Simulation summary

[LC-ωPBE-D3(BJ)/SMD//B3LYP-D4] Si-N bond breaking by acid hydrolysis (H3O⁺ in water, Si3N4 cluster model SiF3-NHSiH3), 1 M etchant, 3 more waters treated explicitly, associative channel (remark: this method missed its lab check; no saddle was found, so a constrained structure stands in for it; probably too high, as the hydronium must stay beside the bond): free energy of the third transition state (Si-N bond breaking) with respect to the isolated reactants at 25 °C = 32.6 kJ mol⁻¹
[r²SCAN-D4/SMD//B3LYP-D4] Si–O bond cleavage in SiF3-OSi(OH)3 (a cluster model of SiO2) by aqueous F⁻ in the presence of NH4⁺, 3 additional explicit water molecules, 1 M preassociated etchant, associative pathway (remark: this method missed its lab check; in ωB97M-V/SMD it lies below a neighboring minimum, so is no barrier from that side): Gibbs free energy of TS3 (2 H transfers) relative to the separated reactants at 25 °C = -14.3 kJ mol⁻¹, ΔG(TS4) vs. separated reactants (H transfer, 25 °C) = -12.3 kJ mol⁻¹
[ωB97M-V/SMD//B3LYP-D4] Si-N hydrolysis in Si(NH2)2(OH)-NHSiH3 (SiN cluster model, aqueous, F⁻-assisted), 1 M etchant, 3 more waters treated explicitly, associative channel (remark: this method missed its lab check; in ωB97M-V/SMD it lies below a neighboring minimum, so is no barrier from that side): ΔG(separated reactants → H-transfer TS3) at 25 °C = 55.7 kJ mol⁻¹, ΔG(TS4) vs. separated reactants (H transfer, 25 °C) = 53.2 kJ mol⁻¹
[r²SCAN-D4/SMD//B3LYP-D4] NbO(OH)2-NHNbO(OH)2 + H2O2 reaction (aq, Nb–N cleavage, O–O retained, cluster model of oxidized Nb nitride surface), 3 additional explicit waters, etchant concentration 1 mol/L, via initial coordination of the entering group to the metal (remark: this method missed its lab check; no saddle was found, so a constrained structure stands in for it; in ωB97M-V/SMD it lies below a neighboring minimum, so is no barrier from that side; includes the metal's uptake of water; the metal may hold too few waters; forms with a further bridge, which can be much lower, were left out): free energy of the third transition state (Nb-N bond breaking) with respect to the isolated reactants at 25 °C = -52.4 kJ mol⁻¹
[LC-ωPBE-D3(BJ)/SMD//B3LYP-D4] aqueous-phase reaction of F⁻ with SiH2(SiH3)-SiH3 (Si cluster model) that breaks the Si-Si bond, 1 further explicit water, etchant at 1 mol/L, associative path (remark: this method missed its lab check; no saddle was found, so a constrained structure stands in for it; with so few waters the separated reactants lie too high, so the etchant seems too reactive): ΔG‡ for Si-O bond formation via TS3 measured from the separated reactants at 25 °C = 83.5 kJ mol⁻¹
[PBE0-D3(BJ)/SMD//B3LYP-D4] the aqueous cleavage of the Si-Ge bond of Si(GeH3)3-GeH3 (a cluster model of SiGe) by HF2⁻, 3 further explicit waters, etchant at 1 mol/L, associative path (remark: this method missed its lab check; in ωB97M-V/SMD it lies below a neighboring minimum, so is no barrier from that side): ΔG(separated reactants → H-transfer TS3) at 25 °C = 103.1 kJ mol⁻¹
[LC-ωPBE-D3(BJ)/SMD//B3LYP-D4] water-induced Si–O bond scission in aqueous SiF3-OSi(OH)2F (a molecular model of SiO2), neat H₂O, associative path, 3 added explicit H₂O (remark: this method missed its lab check; in ωB97M-V/SMD it lies below a neighboring minimum, so is no barrier from that side): ΔG(separated reactants → H-transfer TS3) at 25 °C = 17.9 kJ mol⁻¹
[PBE0-D3(BJ)/SMD//B3LYP-D4] Si-N cleavage by F⁻(aq) + NH4⁺(aq) in Si(OH)3-NHSiH3 (SiN cluster model), 3 additional explicit water molecules, 1 M preassociated etchant, associative pathway (remark: this method missed its lab check; in ωB97M-V/SMD it lies below a neighboring minimum, so is no barrier from that side): Gibbs free energy of TS3 (Si-N bond cleavage and H transfer) relative to the separated reactants at 25 °C = 19.3 kJ mol⁻¹
[ωB97M-V/SMD//B3LYP-D4] scission of the Si-N bond of Si(NHSiH3)(NH2)2-NHSiH3 (a Si3N4 model cluster) by OH⁻ in aqueous solution, 1 M etchant, 3 more waters treated explicitly, associative channel (remark: this method missed its lab check; in ωB97M-V/SMD it lies below a neighboring minimum, so is no barrier from that side): free energy of the third transition state (Si-N bond breaking) with respect to the isolated reactants at 25 °C = 49.7 kJ mol⁻¹
[ωB97M-V/SMD//B3LYP-D4] scission of the Si-N bond of SiF3-NHSiH3 (a Si3N4 model cluster) by OH⁻ in aqueous solution, 1 M etchant, 3 more waters treated explicitly, associative channel (remark: this method missed its lab check; in ωB97M-V/SMD it lies below a neighboring minimum, so is no barrier from that side): ΔG(separated reactants → H-transfer TS3) at 25 °C = -23.4 kJ mol⁻¹
[r²SCAN-D4/SMD//B3LYP-D4] neutral Si–N hydrolysis of Si(NH2)3-NHSi(OH)3 (Si3N4 cluster model) in water, neat H₂O, associative path, 3 added explicit H₂O (remark: this method missed its lab check; in ωB97M-V/SMD it lies below a neighboring minimum, so is no barrier from that side): ΔG(separated reactants → H-transfer TS3) at 25 °C = -7.2 kJ mol⁻¹, ΔG(TS4) vs. separated reactants (H transfer, 25 °C) = -7.4 kJ mol⁻¹
[r²SCAN-D4/SMD//B3LYP-D4] the aqueous cleavage of the Si-N bond of SiF2-NH in the ring SiF2NH(SiH2NH)2 (a cluster model of silicon nitride) by OH⁻, 3 further explicit waters, etchant at 1 mol/L, associative path (remark: this method missed its lab check; in ωB97M-V/SMD it lies below a neighboring minimum, so is no barrier from that side): Gibbs free energy of TS3 (Si-N bond cleavage and H transfer) relative to the separated reactants at 25 °C = -3.7 kJ mol⁻¹